Computed values

AlN in P63mc, Cd on Al's site at the threading screw (c-type) dislocation, Burgers vector [0001], line along [0001], lowest core structure found, one defect per 10.0 Å of line / dielectric-dependent r2SCAN hybrid on r2SCAN geometries (remark: the same calculation in r2SCAN missed its lab check in Si) / binding energy to the dislocation (positive if they attract, charge -1): 2.90 eV